First-principles data

Q: What does GGA-PBE give for an InGaAlP3(11-20) slab [No. 156] (4.0 Å thin film)?
A: The mean distance to the closest neighbouring atom is 2.346 Å, the distance between the top and bottom atomic planes of the slab is 2.704 Å and the shortest nearest-neighbor distance is 2.305 Å.